Simulation summary

- cubic Cu(CO)(PF6) (P2_13): r2SCAN+U+rVV10 magnetic moment 0.00 Bohr magnetons per atom
- hexagonal Be4TeO7 (P6_3mc): HSEsol magnetic moment 0.00 Bohr magnetons per atom
- orthorhombic Hf2IrAl3 (Ama2): DFT (r2SCAN) magnetic moment 0.00 Bohr magnetons per atom
- hexagonal Zr3Se2S (P-62m): r2SCAN+rVV10 magnetic moment 0.00 Bohr magnetons per atom
- orthorhombic Cs2CaTe2 (Cmc2_1): r2SCAN+rVV10 magnetic moment 0.00 Bohr magnetons per atom
- cubic Hf2RhIr (Fm-3m): DFT (r2SCAN) magnetic moment 0.00 Bohr magnetons per atom
- D03 Mn3Si: DFT (r2SCAN) magnetic moment 0.25 Bohr magnetons per atom
- hexagonal RuOs3Al12 (P-6m2): hybrid DFT (HSE06) magnetic moment 0.00 Bohr magnetons per atom
- tetragonal La3MgH4 (P4/mmm): DFT (r2SCAN) magnetic moment 0.00 Bohr magnetons per atom
- rhombohedral Li4TaH9 (R3): DFT (r2SCAN) magnetic moment 0.00 Bohr magnetons per atom
- orthorhombic BaPb3Fe2Nb2O12 (Pmn2_1): r2SCAN+U magnetic moment 0.00 Bohr magnetons per atom
- SbBrF2 (Pca21): DFT (r2SCAN) magnetic moment 0.00 Bohr magnetons per atom
- rhombohedral CoGa(BO3)2 (R-3): r2SCAN+U magnetic moment 0.00 Bohr magnetons per atom
- LiSc3O3 (Pm-3m): DFT (r2SCAN) magnetic moment 0.23 Bohr magnetons per atom
- 1T-PdS2: DFT (r2SCAN) magnetic moment 0.00 Bohr magnetons per atom
- orthorhombic Cu2MoO4 (Ibam): r2SCAN+U magnetic moment 0.00 Bohr magnetons per atom
- monoclinic BiPt5Se3 (Pc): DFT (r2SCAN) magnetic moment 0.00 Bohr magnetons per atom
- rhombohedral Rb2Na2Sn2Sb2BrCl (R3m): HSE06+D3 magnetic moment 0.00 Bohr magnetons per atom
- cubic CuO (Pm-3m): r2SCAN+U magnetic moment 0.00 Bohr magnetons per atom
- trigonal Cu2Zn2Ga (P3m1): DFT (r2SCAN) magnetic moment 0.00 Bohr magnetons per atom
- orthorhombic LiCaYPd2 (Pnma): DFT (PBEsol) magnetic moment 0.00 Bohr magnetons per atom
- hexagonal MgZn2O3 (P6_3mc): DFT (r2SCAN) magnetic moment 0.00 Bohr magnetons per atom
- monoclinic La2HPO2 (Cm): r2SCAN+D4 magnetic moment 0.00 Bohr magnetons per atom
- orthorhombic Hf5Zr7N16 (Amm2): hybrid DFT (HSE06) magnetic moment 0.00 Bohr magnetons per atom